Computed values

[transition-state theory on r2SCAN+rVV10] a single Ag adatom on bare GaN(10-10) (remark: this method missed its lab check on barriers; the prefactor is assumed, and may be tenfold off): surface-diffusion hop rate per path, second-lowest-barrier direction, 25 °C = 15 s⁻¹, surface-diffusion hop rate per path, second-lowest-barrier direction, 100 °C = 2600 s⁻¹, surface-diffusion hop rate per path, second-lowest-barrier direction, 250 °C = 960000 s⁻¹, surface-diffusion hop rate per path, second-lowest-barrier direction, 400 °C = 2.6e+07 s⁻¹
[transition-state theory on PBEsol with r2SCAN+rVV10's prefactor] single Ti adatom on clean AlN(10-10) (remark: the same calculation in r2SCAN+rVV10 missed its lab check on barriers; the adatom is metastable, as it's lower once it enters or rearranges the surface; assumes that the spin changes freely along the path): surface-diffusion hop rate per path, second-lowest-barrier direction, 25 °C = 1.3e-35 s⁻¹, surface-diffusion hop rate per path, second-lowest-barrier direction, 100 °C = 6.2e-26 s⁻¹, surface-diffusion hop rate per path, second-lowest-barrier direction, 250 °C = 6.8e-15 s⁻¹, surface-diffusion hop rate per path, second-lowest-barrier direction, 400 °C = 9.1e-09 s⁻¹
[transition-state theory on RPBE with r2SCAN+rVV10's prefactor] carbon adatom on tungsten (100) (remark: the same calculation in r2SCAN+rVV10 missed its lab check on barriers): surface-diffusion hop rate per path, second-lowest-barrier direction, 25 °C = 1.4e-16 s⁻¹, surface-diffusion hop rate per path, second-lowest-barrier direction, 100 °C = 8.5e-11 s⁻¹, surface-diffusion hop rate per path, second-lowest-barrier direction, 250 °C = 0.00034 s⁻¹, surface-diffusion hop rate per path, second-lowest-barrier direction, 400 °C = 1.5 s⁻¹
[transition-state theory on r2SCAN+rVV10] single Mo adatom on Cu(110) with both in-plane lattice constants reduced by 3% (remark: not checked against measurements; the adatom is metastable, as it's lower once it enters or rearranges the surface; the adatom is partly embedded, or the surface buckles under it): surface-diffusion hop rate per path, second-lowest-barrier direction, 25 °C = 4.8e-09 s⁻¹, surface-diffusion hop rate per path, second-lowest-barrier direction, 100 °C = 8.7e-05 s⁻¹, surface-diffusion hop rate per path, second-lowest-barrier direction, 250 °C = 6.3 s⁻¹, surface-diffusion hop rate per path, second-lowest-barrier direction, 400 °C = 3100 s⁻¹